AcCuSe2 (Cmc2_1, orthorhombic) was studied in DFT-r2SCAN, where its ΔHf equals -1.5 eV per atom. BiCdO2Cl (P2_1/m, monoclinic) was studied in r2SCAN+rVV10, where its ΔHf equals -1.4 eV per atom. Within r2SCAN+rVV10, K2PdP2 (Cmcm, orthorhombic) is found to have a ΔHf of -0.6 eV per atom. Within DFT-PBE, CaTiB4 (P6/mmm, hexagonal) is found to have a ΔHf of -0.6 eV per atom. Within DFT-r2SCAN, RbBaScSi2O7 (P2_1/m, monoclinic) is found to have a ΔHf of -3.2 eV per atom. Within DFT-r2SCAN, ZnS2O6F2 (R-3, rhombohedral) is found to have a ΔHf of -1.6 eV per atom. Within DFT-r2SCAN, LaAuPb (F-43m) is found to have a ΔHf of -0.9 eV per atom. CsAs4O6F (P6/mmm) was studied in HSE06+D3, where its ΔHf equals -1.4 eV per atom. Within DFT-PBE, B2 PtAl (Pm-3m, cubic) is found to have a ΔHf of -0.9 eV per atom. In the lab, PtAl (P213) shows a formation enthalpy of -47.95 kcal/mol (298 K). Within r2SCAN+rVV10, Yb4AuGa3 (Im-3m, cubic) is found to have a ΔHf of -0.7 eV per atom. TlCaCl3 (Pnma, orthorhombic) was studied in r2SCAN+rVV10, where its ΔHf equals -2.2 eV per atom. Within DFT-PBE, IrCu4Ga (Cmmm) is found to have a ΔHf of -0.1 eV per atom. Within DFT-r2SCAN, NpAg2Au2 (C2/m, monoclinic) is found to have a ΔHf of -0.3 eV per atom. LaIrP (I4_1md, tetragonal) was studied in DFT-PBE, where its ΔHf equals -1.2 eV per atom. LaPdCu4 (F-43m, cubic) was studied in DFT-r2SCAN, where its ΔHf equals -0.3 eV per atom. Within DFT-r2SCAN, chalcopyrite BeSiN2 (I-42d, tetragonal) is found to have a ΔHf of -1.4 eV per atom. LaCuPb (P6_3mc, hexagonal) was studied in DFT-r2SCAN, where its ΔHf equals -0.5 eV per atom. Co2Ga3 (P-3m1, trigonal) was studied in DFT-r2SCAN, where its ΔHf equals -0.2 eV per atom. IrPTe (Pbca) was studied in HSE06+D3, where its ΔHf equals -0.8 eV per atom. Within r2SCAN+rVV10, ThNi2Ge2 (I4/mmm) is found to have a ΔHf of -0.7 eV per atom. Nb2In2C (R-3m, rhombohedral) was studied in DFT-r2SCAN, where its ΔHf equals -0.4 eV per atom. Within r2SCAN+rVV10, KAlSbH (Pmn2_1, orthorhombic) is found to have a ΔHf of -0.4 eV per atom. Within DFT-r2SCAN, FeB-type ZrGe is found to have a ΔHf of -0.9 eV per atom. Within r2SCAN+rVV10, ZrGeSb (I4/mmm) is found to have a ΔHf of -0.6 eV per atom.